Simulation summary

Formula	Symmetry	System	Method	Remark	Cd 3d binding energy shift with respect to the pristine bulk [eV]
zinc-blende CdTe	F-43m, cubic	Cl-P pair (Cl(Te)–P(Te)), charge 0, atom: Cd with 1 P at 2.47 Å and 2 Te at 2.83 Å, 2.5 Å from the defect	HSE06 ΔSCF on r²SCAN geometries	such values missed their lab check, which had only other elements	0.06